Calculated properties

r²SCAN+rVV10 predicts that Y4BiP2 in Cmcm has a volume of 26.2 Å^3/atom.
r²SCAN+rVV10 gives the 119Sn Mössbauer resonance in Sn$_4$TeS$_3$ in Pm, No. 6 an average isomer shift relative to CaSnO$_3$ or SnO$_2$ of 3.23 mm/s.
r²SCAN predicts that LaCoCuSi$_2$ in I$\bar{4}$m2, No. 119 has a fractional change in magnetic moment per fractional change in volume of 0.77 and a B of 114 GPa.
r²SCAN gives SrAl$_5$ in P6/mmm, No. 191 a reflectivity for light of wavelength 450 nm of 75 %, a reflectivity for light of wavelength 550 nm of 70 %, a reflectivity for light of wavelength 633 nm of 67 % and a reflectivity for light of wavelength 650 nm of 68 %.
r²SCAN predicts that Mg$_2$Pd$_{13}$ in P$\bar{1}$, No. 2 has an average Bader volume of Mg of 5.4 Å^3 and an average Bader volume of Pd of 16.6 Å^3.
r²SCAN+U+rVV10 predicts that Tl$_2$MnAcCl$_8$ in P$\bar{1}$, No. 2 has a total magnetic moment per atom of 0.00 μ_B/atom.
r²SCAN gives Sr$_2$Ag$_3$Zn in Fmmm, No. 69 an ε$_2$ at 3 eV excluding the intraband (Drude) term of 4.4 and an ε$_2$ at 5 eV excluding the intraband (Drude) term of 3.2.
r²SCAN+U predicts that Mn$_3$Sn$_2$V(PO$_4$)$_6$ in R3, No. 146 has a μ$_{0M}$ of 0.36 T.
r²SCAN predicts that IrPd$_2$Al$_8$ in C2/m, No. 12 has a CIELAB lightness L* of 79, a redness (a*) of 2, a b* (CIELAB color) of 1 and a C* value in CIELAB color space of 2.
r²SCAN predicts that Na2Sb4O7 in C2/c has an occupation n_5s per Sb atom of 1.5, a Sb 5s-band center vs. VBM (occupied states) of -6.11 eV, an occupation n_5p per Sb atom of 1.6, a Sb 5p-band center vs. VBM (occupied states) of -3.17 eV, an occupation n_2p per O atom of 5.1 and an O 2p-band center vs. VBM (occupied states) of -2.83 eV.
r²SCAN gives monoclinic NiCo$_2$Se$_4$ a fractional change in magnetic moment per fractional change in volume of 2.95 and a B of 75.9 GPa.
r²SCAN+rVV10 predicts that Ca$_3$Y$_3$AgTe$_8$ in R$\bar{3}$m, No. 166 has a heat of formation of -1.52 eV per atom.
r²SCAN+rVV10 predicts that Fr2KGdI6 in Fm-3m has a magnitude of the spin contribution to the gadolinium magnetic moment in the presence of SOC of 6.97 μ_B and a total spin moment (SOC included) of 6.97 μB per formula unit.
HSE06 predicts that MgAlNpO$_6$ in P$\bar{3}$1c, No. 163 has a calculated E$_{gap}$ of 2.64 eV.
r²SCAN gives Sc$_6$Sb$_3$As$_2$Te in C2/m, No. 12 an unscreened intraband plasma energy of 3.05 eV, a minimum unscreened ħω_p over polarizations of 2.88 eV, an energy of the lowest plasmon mode of 16.33 eV, a total solar absorptance of an opaque surface of 59 %, a daylight transmission at 10 nm thickness of 34 % and a spectral width of the indefinite-permittivity range of 0.00 eV.
r²SCAN predicts that ZrTaW in Imma has an elastic shear modulus of 59.9 GPa, a Young's modulus of 163 GPa, a lateral contraction ratio ν of 0.36, a ρ$_{calc}$ of 13.1 g/cc, a B of 188 GPa and a universal anisotropy factor A$_U$ of 0.15.
r²SCAN gives LaEr3S6 in P21/m an average La Bader charge of 1.93 e, an average Er Bader charge of 1.99 e and an average S Bader charge of -1.31 e.
r²SCAN predicts that Sr2Pt4Si2As in I-4m2 has a reflectivity for light of wavelength 450 nm of 39 %, a reflectivity for light of wavelength 550 nm of 50 %, a reflectivity for light of wavelength 633 nm of 53 % and a reflectivity for light of wavelength 650 nm of 53 %.
r²SCAN predicts that Zr$_6$C$_2$O in Pnnm, No. 58 has an elastic shear modulus of 70.7 GPa, a Young's modulus of 184 GPa, a lateral contraction ratio ν of 0.30, a ρ$_{calc}$ of 6.48 g/cc, a B of 152 GPa and a universal anisotropy factor A$_U$ of 0.24.
r²SCAN+rVV10 predicts that LiAgCuBr$_4$ in Imma, No. 74 has a volume of 24.0 Å^3/atom.
r²SCAN gives Sr$_2$Rh$_7$P$_6$ in P$\bar{4}$2$_1$m, No. 113 an average Sr Bader charge of 1.45 e, an average Rh Bader charge of -0.24 e and an average P Bader charge of -0.21 e.
r²SCAN + SOC predicts that LaCuW2O8 in P-1 has a spin splitting of the valence band of 0.00 meV, a valence-band spin-splitting coefficient α of 0.00 eV Å, a conduction band spin-splitting energy of 0.00 meV and a k-linear conduction-band spin-splitting coefficient of 0.00 eV Å.
r²SCAN gives La$_2$Ir$_3$AgSn$_4$ in P$\bar{4}$m2, No. 115 a principal component of the electric field gradient at the lanthanum site of 6.78 ×10²¹ V/m², an asymmetry parameter η of the La EFG tensor of 0.55, a La quadrupolar coupling magnitude of 33.7 MHz, a La NQR frequency ν$_{NQR}$ (highest line) of 7.00 MHz, a principal component of the electric field gradient at the silver site of 4.92 ×10²¹ V/m² and an asymmetry parameter η of the Ag EFG tensor of 0.00.
r²SCAN + SOC predicts that Tl$_3$LaY$_2$S$_6$ in C2/m, No. 12 has a spin splitting of the valence band of 0.00 meV, a valence-band spin-splitting coefficient α of 0.00 eV Å, a conduction band spin-splitting energy of 0.00 meV and a k-linear conduction-band spin-splitting coefficient of 0.00 eV Å.